First-principles data

| Compound | Symmetry | System | Method | Remark | Result | experimental value |
|---|---|---|---|---|---|---|
| NiCu4 | - | (001) film, about 11 Å thick ({311} on the underlying cubic axes), with Al for the outermost Cu | PBE | - | electron work function 4.41 eV | - |
| C1 Cl4 O1 Sc4 | - | neutral vacant Cl site (VCl) (site 1 of 2) in a sheet, 20-atom cell, from the pure elements | PET-OMat-S (machine-learned potential) | - | ΔE_f 3.88 eV | - |
| Ba3 Hf2 O9 Sn1 | P4/mmm, No. 123 | O-site N (NO) (site 2 of 4), 11.1% N | PW91 | - | calculated maximum gap around the Fermi energy 2.138 eV; calculated energy of the lowest unoccupied state relative to the highest occupied state 0.000 eV | - |
| rhombohedral SbI3 | R-3 | sheet, 2 layers | r²SCAN+D3(BJ) | - | avg. NN distance r_NN 3.014 Å; thickness d from the bottommost to the topmost atom 10.52 Å; average interlayer distance d 6.964 Å | - |
| Mg1 Pb1 Se2(11-20) | R-3m, No. 166 | 6.1 Å film | r2SCAN | - | calculated bandgap 0.50 eV | - |
| CdHgSSe | R3m | (11-20) surface, 4.2 Å film | revPBE+D3(BJ) | - | CBM depth below vacuum 3.99 eV | - |
| S7 Se1 Sn3 Ti1 | - | sheet | PBE | - | CBM depth below vacuum 5.95 eV | - |
| half-Heusler GdPtBi | - | Bi-site Sb (SbBi), 1 in 8 | PBE | - | net spin magnetic moment per cell 55.97 μ_B; largest atomic spin magnetic moment 6.803 μ_B | - |
| α-PbF2 | Pnma | - | LAK | doubtful: it includes the strain energy of another functional's geometry | heat of formation -2.84 eV/atom | formation enthalpy -664 kJ/mol (orthorhombic) |
| rock-salt nickel(II) oxide | - | - | r²SCAN+rVV10 | not the ground state; doubtful | near-E_F spin polarization 8.57 %; largest atomic spin magnetic moment 1.687 μ_B | ordered moment 2 μB (rock salt, for Ni) |
| Mo1 S2 Te2 W1 | Cm, No. 8 | sheet, 1 layer | r²SCAN+D3(BJ) | - | calculated lowest direct bandgap 1.435 eV | - |
| Cd5 S2 Se2 Te1(100) | Imm2, No. 44 | 8.6 Å film | r2SCAN | doubtful: it includes the strain energy of another functional's geometry | γ_surf 0.34 J/m² | - |
| Al1 As4 Ga1 In8 P6 | P1, No. 1 | - | HSE06@PBE | - | calculated bandgap 0.88 eV | - |
| Cs2 F6 Mo1 Tl1(110) | Fm-3m, No. 225 | 13.5 Å film | LDA | - | ionization potential 2.97 eV | - |
| InGaPAs | P3m1 | - | PBE+D3(BJ) | - | mean atomic volume 24.2 Å^3/atom | - |
| Cd2ZnS2Se | P3m1 | In substituting for Zn, 1 in 4 | PBE | - | unit-cell edge length a 4.192 Å; lattice parameter c 10.29 Å; average distance from the dopant site to its 4 nearest neighbors 2.678 Å; relative change in volume per atom 3.411 % | - |